Simulation summary

At the r2SCAN+DMFT at 600 K with no U on the anions, paramagnetic, from the conductivity under 0.5 eV level, O6 Ru2 Y1 in P3̄1m (remark: as a metal, which may be false) shows a plasma energy from the DMFT conductivity integrated up to 0.5 eV of 2.45 eV.
At the rev-vdW-DF2 level, Bi3 Te1 Y4 in R3̄m shows a volume of 30.5 A^3/atom.
At the GGA-PBEsol level, YSc4Zr in Amm2 shows a ρ of 4.07 g/cm³, an energy relative to competing phases of 24 meV atom⁻¹ and an electronic density of states at the Fermi level N(E_F) of 1.67 per eV per atom.
At the r2SCAN+rVV10, quasi-harmonic to first order level, Ag1 Se2 Sn1 in R3̄m shows an α_V B_T (300 K, r²SCAN) of 3.92 MPa/K, an average Grüneisen parameter at 300 K (r2SCAN) of 2.19 and a r2SCAN-calculated average linear thermal expansivity at T = 300 K of 18.8 10⁻⁶/K.
According to AMSET without the carriers' screening of phonons (r2SCAN's bands fitted to HSE06's, with spin-orbit coupling), CsLaTe2 in R-3m has a μ_p at 600 K from AMSET of 6 cm²/(V s), an AMSET-calculated p-type power factor maximized over carrier concentration at 600 K of 2.2 μW/(cm K²), an AMSET thermopower at 600 K for 10¹⁹ cm⁻³ hole doping of 340 μV/K, a peak p-type ZT at 600 K with an assumed lattice thermal conductivity of 0.12, a hole mobility μ_h at 600 K along the second-highest-mobility axis (AMSET) of 9 cm²/(V s) and a polar optical phonon scattering rate of holes in the pure crystal at 600 K of 374.9 per ps.
At the r²SCAN level, the (202̄1) surface of N2 Si1 Ta3 in P6₃/mmc shows a specific surface energy of 1.47 J m⁻².
According to r²SCAN, B2 Mn1 Nb2 in P4/mbm has a flat-surface absorptance averaged over the solar spectrum of 43 %, a luminous transmittance in daylight (10 nm film) of 21 %, a plasmonic quality factor −ε_1/ε_2 at 633 nm of 0.00, a reflectance (633 nm) of 54 %, an avg. imaginary dielectric constant from band-to-band transitions (800–2500 nm) of 44.3 and a mean absorption cross section per unit volume of a small sphere in water at wavelengths from 700 to 1350 nm of 4.3 μm² per μm³.
According to HSE06, F6 Rh1 Sr1 in P1̄ has a theoretical band gap of 2.28 eV.
According to Eliashberg theory (on r2SCAN's linear response, with PBEsol's spin-orbit correction), Li2 Ni1 Sn2 in I4₁/amd has a γ (r2SCAN, with SOC correction if any) of 6.19 mJ/(mol K²), an anisotropic Eliashberg Tc with the r2SCAN functional (incl. SOC correction, if any) of 0.0 K, an electron-phonon coupling constant λ of 0.35, an isotropic Eliashberg T_c (r2SCAN, SOC-corrected where applicable) of 0.0 K, a λ × mean-squared phonon energy from r2SCAN (SOC correction included, if any) of 144 meV² and an Allen-Dynes logarithmic average frequency ω_ln (r2SCAN, any SOC correction included) of 14.0 meV.
According to r2SCAN+rVV10, the (100) surface of Y5AuTe4 in I4/m has a specific surface energy of 0.89 J m⁻².
At the r²SCAN level, Ba1 In2 Sb4 in Pmn2₁ shows a volume of 38.4 A^3/atom.
According to r²SCAN, Ba1 O1 Sr2 in Fd3̄m has a ρ of 3.14 g/cm³, an energy relative to competing phases of 141 meV atom⁻¹, a cohesive energy per atom of 3.47 eV atom⁻¹ and an electronic density of states at the Fermi level N(E_F) of 0.64 per eV per atom.
According to r²SCAN, α-CsSb in P2₁2₁2₁ has an E_form of -0.62 eV atom⁻¹.
At the r²SCAN level, Ba3CdNb2O9 in P-3c1 shows a ρ of 6.49 g/cm³, an energy relative to competing phases of -40 meV atom⁻¹ and a cohesive energy per atom of 6.01 eV atom⁻¹.
According to r2SCANh, Ba1 Nb2 O6 in Pbam (remark: without LO-TO splitting) has a highest Γ-point phonon frequency of 854 1/cm.
At the harmonic phonons (r2SCAN+U, with PBEsol+U's Born charges) level, alpha-Cu3V2O8 in P-1 shows a minimum Γ-point optical phonon frequency using r2SCAN with a Hubbard U correction (imaginary modes negative) of 64 1/cm, an ω_max(Γ) (r2SCAN+U, no LO-TO splitting) of 916 1/cm, a r2SCAN+U frequency of the lowest cell-doubling zone-boundary phonon (imaginary modes listed as negative) of 51 1/cm, a largest imaginary phonon frequency (r2SCAN+U, reported as negative, 0 if none) of 0 1/cm, a highest lattice vibrational frequency from r2SCAN with a Hubbard U correction of 966 1/cm and an average phonon frequency (r2SCAN+U) of 381 1/cm.
At the HSE06 level, Ba1 O7 Sr2 Ti2 in I4/mmm shows a magnetic moment per atom of 0.00 μB/atom.
At the phonons alone in r2SCAN, at 300 K level, Au1 Pd1 in I4₁/amd shows a mean free path of conduction electrons at 300 K with the r2SCAN meta-GGA of 55.9 nm.
At the r²SCAN level, K1 O8 P2 Ta1 in P2₁/c shows an electronic part of the relative permittivity (ε_el) of 2.63, a wavenumber of the lowest optical phonon at the Γ point of 31 1/cm and a wavenumber of the highest vibrational mode at the Brillouin zone center with TO–LO splitting of 1324 1/cm.
At the Boltzmann equation in r2SCAN+rVV10 level, P1 Se4 Y1 in P1̄ shows a ratio of coherence conductivity κ_c to total lattice thermal conductivity κ_L at 300 K (BTE with the r2SCAN functional) of 6.49 %, a κ_L,max/κ_L,min at 300 K (r2SCAN, BTE) of 3.45, a lattice thermal conductivity along the least conductive direction at 300 K (dispersion-corrected r2SCAN) of 0.67 W/mK, a r2SCAN+vdW average phonon linewidth-to-frequency ratio at 300 K of 1.9 % and a directionally averaged lattice thermal conductivity κ_L at 300 K from the r2SCAN phonon BTE of 1.58 W/mK.
At the HSE06 with spin-orbit coupling level, Ge2 S1 in Cmcm shows a signed inversion gap at the HSE06 level (positive if normal, negative if inverted) of 0.15 eV, a HSE06 band gap including spin–orbit coupling of 0.15 eV and a topological energy gap from the HSE06 hybrid functional of 0.00 eV.
At the r²SCAN level, ordered CuIn₀.₅Ga₀.₅Se₂ in I4̄ shows a magnetic moment per atom of 0.00 μB/atom.
At the r2SCAN+rVV10 level, Cu2 Te2 Y5 in Cmce (remark: the magnetic order is undecided) shows a magnetic moment per atom of 0.08 μB/atom.
According to r²SCAN, Hf1 O4 V1 in C2/m (remark: the magnetic order is undecided) has a magnetic moment per atom of 0.00 μB/atom.